Simulation summary

Formula	Symmetry	System	Method	Result
intermetallic Fe3Ni4	Immm	-	PBEsol+DMFT	largest local d moment surviving at long times in the paramagnet 2.298 Bohr magnetons; highest instantaneous on-site magnetic moment of the d electrons 2.618 Bohr magnetons
BaSrAu4	P6/mmm	neutral Sr-on-Ba antisite, 24-atom cell	r²SCAN+D4	near-Fermi-level density of states (DOS, window half-width ≈ 0.4 eV) 0.323 states/eV per atom
Br3Cs4H	Cmmm	tellurium at the bromine position (Te_Br) (site 1 of 2), 8.33% Te-doped	SOGGA	net magnetic moment of the simulation cell (spin only) 1 Bohr magnetons; maximum local spin moment 0.347 Bohr magnetons
intermetallic HfTaNb	P3m1	zirconium at the niobium position (Zr_Nb), on 1 of 9 sublattice sites	PET-OMat-S (machine-learned potential)	energy of substitution 0.24 eV
intermetallic Mg4Zr4Pd3Pt5	Cm	-	BEEF-vdW	near-Fermi-level density of states (DOS, window half-width ≈ 0.4 eV) 0.597 states/eV per atom; mixing energy relative to MgZrPd2 and MgZrPt2 in the P63/mmc structure -13.97 meV/atom
BrClCuO2Sr2	I4mm	potassium at the strontium position (K_Sr) (site 1 of 2), on 1 of 10 sublattice sites	PBEsol+DMFT	largest local d moment surviving at long times in the paramagnet 0.514 Bohr magnetons; highest instantaneous on-site magnetic moment of the d electrons 0.895 Bohr magnetons
barium palladium oxide BaPdO3	P63mc	(11-20) slab, film thickness 11.3 Å	DFT (PBEsol)	IP 4.84 eV
barium palladium antimonide BaPd2Sb2	P4/nmm	(100) slab, film thickness 7.1 Å	r2SCAN meta-GGA	near-Fermi-level density of states (DOS, window half-width ≈ 0.2 eV) 0.672 states/eV per atom
Cd4HgS4Se	Imm2	(100) slab, film thickness 8.3 Å	HSE06 hybrid DFT	calculated bandgap 2.12 eV
intermetallic Au2Ag7	P-31m	-	MS-B86bl	near-Fermi-level density of states (DOS, window half-width ≈ 0.4 eV) 0.249 states/eV per atom
intermetallic Sc4Rh2PtGa	R-3m	aluminum at the gallium position (Al_Ga), on 1 of 4 sublattice sites	r2SCAN meta-GGA	energy of substitution 0.38 eV
GaS4Se3Ta4Te	R3m	-	DFT (PBEsol)	formation enthalpy -0.88 eV per atom